Compound  Space group  Method  Result
TaNiB  Cmcm  r²SCAN  ρ_calc 12.63 g/cm3; energy of cohesion 6.91 eV/atom; DOS at EF 0.33 per eV per atom
manganese trichloride  R-3  r2SCAN+U+rVV10  ρ_calc 3.11 g/cm3; formation energy with respect to competing phases 70 meV/atom; DOS at EF 0.08 per eV per atom